When an In atom (with a share of the trapped electrons; neighbours O at 2.27, 2.30, 2.35, 2.44 and 2.51 Å; H at 2.03 Å; nearest metal Ga at 2.73 Å; 1.74 Å from the defect) at an O vacancy holding one H (charge -1; as H on metal; the missing O was bonded to 2 In and 1 Ga; nearest metals Ga at 1.7 Å, In at 1.8 Å, In at 2.2 Å, Ga at 3.3 Å and Zn at 3.5 Å) in amorphous InGaZnO4 (cooled at 3 K/ps) is calculated with LAK on r²SCAN geometries (remark: such values missed their lab check, which had only other elements; a learned potential made the glass; it may ionize in a larger cell; metals trap two of the electrons, and in HSE06 such forms are almost never as stable as charge +1), the C_Q(¹¹⁵In) is -251 MHz and the electric-field-gradient (EFG) asymmetry η is 0.84.